Computed values

1. O7S2Zn (No. 5): r2SCAN meta-GGA volume 15 Å³ per atom
2. BeCrO4 (No. 9): r2SCAN+U net magnetic moment 0.0 μB per atom